{"compound": "TlSe-type TlInS2", "space_group": "I4/mcm", "system": "temperature: 600, bands: hse06, carriers: electrons, doping: 19", "method": "AMSET without the carriers' screening of phonons (r²SCAN's bands fitted to HSE06's, with spin-orbit coupling)", "AMSET electron drift mobility at T = 600 K [cm²/(V s)]": 11, "AMSET electron mobility along the second-best axis at 600 K [cm²/(V s)]": 7, "Fröhlich scattering fraction for electrons in the impurity-free crystal at 600 K [%]": 97, "intrinsic electron–polar-phonon scattering rate at 600 K [per ps]": 389.1, "μn from AMSET at 600 K and 10¹⁹ electrons/cm³ [cm²/(V s)]": 11, "electrical conductivity σ calculated with AMSET for 10¹⁹ cm⁻³ electron doping at 600 K [S/cm]": 17}
{"compound": "barium zirconium antimonide Ba4ZrSb4", "space_group": "P-1", "system": "temperature: 300", "method": "Boltzmann equation in r²SCAN", "average lattice thermal conductivity at 300 K from the Boltzmann transport equation with r2SCAN [W/m-K]": 0.46, "lattice thermal conductivity along the least conductive direction at 300 K (BTE, r2SCAN) [W/m-K]": 0.37, "κL anisotropy (max/min) at 300 K from the r²SCAN phonon BTE": 1.46, "mode-averaged phonon linewidth normalized by frequency at 300 K with the r2SCAN meta-GGA [%]": 3.3, "wave-like tunneling fraction of the lattice thermal conductivity at 300 K calculated with r2SCAN [%]": 31}
{"compound": "rock-salt BaO", "space_group": "Fm-3m", "lab value": "density 6.09 g/cm³ (halite, calculated from molar volume), cohesive energy 235 kcal/mol (rock salt)", "method": "r²SCAN", "ρ [g/cm3]": 5.97, "E_hull (compound itself excluded from the hull) [meV atom⁻¹]": -514, "E_coh [eV atom⁻¹]": 5.19}
{"compound": "barium titanium oxide Ba2TiO4", "space_group": "Pnma", "lab value": "Ba2TiO4 (P21/c): formation enthalpy -2243 kJ/mol (298 K)", "method": "r²SCAN", "ΔEf [eV atom⁻¹]": -3.25}
{"compound": "niobium technetium silicide Nb3TcSi8", "space_group": "I4/mmm", "method": "r²SCAN", "ΔEf [eV atom⁻¹]": -0.45}
{"compound": "ZrSi2O6", "space_group": "C2/c", "method": "r²SCAN", "ΔEf [eV atom⁻¹]": -3.23}
{"compound": "nickel tungsten oxide NiWO4", "space_group": "P-1", "method": "r²SCAN+U", "ρ [g/cm3]": 6.79, "E_hull (compound itself excluded from the hull) [meV atom⁻¹]": 51}
{"compound": "Cd2TeI2", "space_group": "R-3m", "method": "r²SCAN+D4", "volume per atom [Å3/atom]": 33.0}
{"compound": "Pd5InAs", "space_group": "P4/mmm", "system": "(112) surface", "method": "r²SCAN", "work function φ [eV]": 4.73}
{"compound": "promethium aluminum germanide PmAl2Ge2", "space_group": "P-3m1", "method": "r²SCAN", "electrical resistivity due to phonon scattering at 300 K in the direction of highest conductivity, calculated with r²SCAN [μΩ·cm]": 13.99, "ratio of the largest to the smallest principal resistivity calculated with r2SCAN": 7.31, "Ziman resistivity ρe-ph at T = 77 K (r²SCAN) [μΩ·cm]": 3.26, "temperature coefficient of the phonon-limited resistivity at 300 K in r2SCAN [% per K]": 0.363, "electron transport lifetime τtr at 300 K (Drude model, r2SCAN) [fs]": 11.6, "ħω_p (r²SCAN) [eV]": 4.63}
{"compound": "Ca2OBr2", "space_group": "Ibam", "method": "G₀W₀@r²SCAN (with r²SCAN's spin-orbit coupling added)", "calculated direct bandgap Eg,dir (G0W0 with SOC) [eV]": 6.16, "lowest direct bandgap relative to the fundamental bandgap (one-shot GW with spin-orbit interaction) [eV]": 0.00}
{"compound": "SnGe3Te4", "space_group": "R3m", "method": "r²SCAN+rVV10", "volume per atom [Å3/atom]": 28.8}
{"compound": "Ag2CdSiTe4", "space_group": "I-4", "method": "r²SCAN", "ρ [g/cm3]": 5.69, "E_hull (compound itself excluded from the hull) [meV atom⁻¹]": -2, "E_coh [eV atom⁻¹]": 2.80}
{"compound": "V2Mo2Fe2Si5", "space_group": "Ibam", "method": "PBEsol", "bulk modulus [GPa]": 223}
{"compound": "LiPdH2", "space_group": "P4/mmm", "method": "r²SCAN", "ρ [g/cm3]": 5.41, "E_hull (compound itself excluded from the hull) [meV atom⁻¹]": 9, "E_coh [eV atom⁻¹]": 2.97, "DOS at the Fermi level [per eV per atom]": 0.11}
{"compound": "Ga2Al2C3", "space_group": "R-3m", "method": "HSE06", "ΔEf [eV atom⁻¹]": 0.17}